DFT results

V_O + NH complex near the a-La2O3/a-SiO2 interface, 0.5 Å into the amorphous La2O3 from interface 1 by DFT-HSE06 (remark: one site in one model; a nearby site is lower; a lower state of another sort isn't counted; a lower structure may be missing; the passivant doesn't stay bonded at the defect; its depth differs with its charge; not checked against measurements) → NH binding energy (positive = bound) vs. the free radical, charge state +2 before and after 5.83 eV